At the one-shot HSE06 on r2SCAN+rVV10 orbitals and geometries level, an isolated slab with 6 metal-atom layers built from bulk ferroelectric Pca21 HfO2 in the (100) orientation (c is the polar axis, 3 O exchanged for 2 N, 1× per 25 Å² on each surface) (remark: not checked against measurements; the k-mesh can miss a band edge) shows an electron affinity (from the bulk band edge, mean of both faces) of 2.37 eV. At the r2SCAN+rVV10 level, a Pbcn Hf0.5Zr0.5O2 (110) slab in vacuum (6 cation layers) (hkl relative to a 5.0 Å × 5.7 Å × 5.2 Å cell, alternating Hf and Zr cation planes, unpassivated) (remark: not checked against measurements; the k-mesh can miss a band edge) shows an electron affinity (from the bulk band edge, mean of both faces) of 1.72 eV. At the one-shot HSE06 on r2SCAN+rVV10 orbitals and geometries level, an m-ZrO2 (110) slab in vacuum (P21/c, 8 cation layers) (3 NH3 adsorbed on each surface per 39 Å² cell) (remark: not checked against measurements; some molecules are loosely bound and turn easily; sensitive to the arrangement of H; the k-mesh can miss a band edge) shows an electron affinity (from the bulk band edge, mean of both faces) of 0.97 eV. At the one-shot HSE06 on r2SCAN+rVV10 orbitals and geometries level, a free-standing (0001) film of 6 cation layers cut from hexagonal (P-3m1) La2O3 (indexed on a 3.9 × 3.9 × 6.1 Å cell, bare) (remark: not checked against measurements; the k-mesh can miss a band edge) shows an electron affinity (from the bulk band edge, mean of both faces) of 0.88 eV. According to one-shot HSE06 on r2SCAN+rVV10 orbitals and geometries, a free-standing rutile (P42/mnm) TiO2(100) slab with 6 cation layers (oxygen added in peroxide form, 2 O per side in a 54 Å² (2×2) cell) (remark: not checked against measurements; one-shot gaps come out too wide in this compound; the k-mesh can miss a band edge) has an electron affinity (from the bulk band edge, mean of both faces) of 4.61 eV. At the r2SCAN+rVV10 level, a freestanding ZnO thin film with (110) surfaces and 7 cation layers derived from the Fm-3m rocksalt structure (bare surfaces) (remark: not checked against measurements; it may have no barrier to the lower form; only metastable; the k-mesh can miss a band edge) shows an electron affinity (from the bulk band edge, mean of both faces) of 4.16 eV. According to r2SCAN+rVV10, a free-standing (100) film of 6 cation layers cut from body-centred tetragonal (P42/mnm) GaN (indexed on a 5.5 × 5.5 × 3.2 Å cell, bare) (remark: not checked against measurements; the k-mesh can miss a band edge) has an electron affinity (from the bulk band edge, mean of both faces) of 3.66 eV. At the r2SCAN+rVV10 level, a free-standing rutile (P42/mnm) GeO2(101) slab with 6 cation layers (2×1 surface unit cell, area 46 Å², H2O adsorbed on both sides, 1 on each) (remark: not checked against measurements; sensitive to the arrangement of H; the k-mesh can miss a band edge) shows an electron affinity (from the bulk band edge, mean of both faces) of 5.39 eV. At the r2SCAN+rVV10 level, a freestanding 6-cation-layer (-201) slab cleaved from bulk C2/m β-Ga2O3 (2 H2O adsorbed per side per 45 Å², (2×1) surface unit cell, indices of the 12.2 × 3.0 × 5.8 Å bulk cell) (remark: not checked against measurements; sensitive to the arrangement of H; the k-mesh can miss a band edge) shows an electron affinity (from the bulk band edge, mean of both faces) of 5.06 eV. At the HSE06 on r2SCAN+rVV10 geometries level, a free-standing (10-10) film of 6 cation layers cut from wurtzite (P63mc) AlN (bare) (remark: not checked against measurements; the k-mesh can miss a band edge) shows an electron affinity (from the bulk band edge, mean of both faces) of 1.04 eV. According to one-shot HSE06 on r2SCAN+rVV10 orbitals and geometries, a free-standing (001) film of 6 cation layers cut from θ (C2/m) Al2O3 (indexed on a 11.8 × 2.9 × 5.6 Å cell, 2×1 cell, with 3 H2O taken up on each face per 34 Å² cell) (remark: not checked against measurements; some molecules are loosely bound and turn easily; sensitive to the arrangement of H; the k-mesh can miss a band edge) has an electron affinity (from the bulk band edge, face with the higher vacuum level) of 1.66 eV and an electron affinity (from the bulk band edge, face with the lower vacuum level) of 1.18 eV.